Computed values

With RPBE on rescaled r2SCAN geometries, we obtain for O trapped at a vacancy of Zr in ZrN (Fm-3m) (remark: not checked against measurements; a site further from the vacancy may bind it more) a log₁₀(N_vac/N_host) for a trapped O fraction of 0.5 at T = 100 °C of -3.0, a log₁₀(N_vac/N_host) for a trapped O fraction of 0.5 at T = 400 °C of -2.1 and a log₁₀(N_vac/N_host) for a trapped O fraction of 0.5 at T = 800 °C of -1.8.
With r2SCAN, we obtain for oxygen trapped by the niobium vacancy in NbN (niobium nitride) (P-6m2, No. 187) (remark: not checked against measurements) a log₁₀(N_vac/N_host) for a trapped O fraction of 0.5 at T = 100 °C of -12.3, a log₁₀(N_vac/N_host) for a trapped O fraction of 0.5 at T = 400 °C of -7.2 and a log₁₀(N_vac/N_host) for a trapped O fraction of 0.5 at T = 800 °C of -4.9.
Calculations on oxygen trapped by the molybdenum vacancy in MoP (molybdenum phosphide) (P-6m2, No. 187) with PBEsol on rescaled r2SCAN geometries (remark: not checked against measurements) yield a log₁₀(N_vac/N_host) for a trapped O fraction of 0.5 at T = 100 °C of -16.0, a log₁₀(N_vac/N_host) for a trapped O fraction of 0.5 at T = 400 °C of -9.3 and a log₁₀(N_vac/N_host) for a trapped O fraction of 0.5 at T = 800 °C of -6.3.
Calculations on O trapped at a vacancy of Al in V2AlC (P63/mmc) with r2SCAN+rVV10 on rescaled r2SCAN geometries (remark: not checked against measurements) yield a log₁₀(N_vac/N_host) for a trapped O fraction of 0.5 at T = 100 °C of -6.6, a log₁₀(N_vac/N_host) for a trapped O fraction of 0.5 at T = 400 °C of -4.2 and a log₁₀(N_vac/N_host) for a trapped O fraction of 0.5 at T = 800 °C of -3.1.
With RPBE on rescaled r2SCAN geometries, we obtain for oxygen trapped by the nitrogen vacancy in Nb2N (diniobium nitride) (P-31m, No. 162) (lowest-energy N site) (remark: not checked against measurements; includes the vacancy's move to another kind of site) a log₁₀(N_vac/N_host) for a trapped O fraction of 0.5 at T = 100 °C of -23.0, a log₁₀(N_vac/N_host) for a trapped O fraction of 0.5 at T = 400 °C of -12.9 and a log₁₀(N_vac/N_host) for a trapped O fraction of 0.5 at T = 800 °C of -8.2.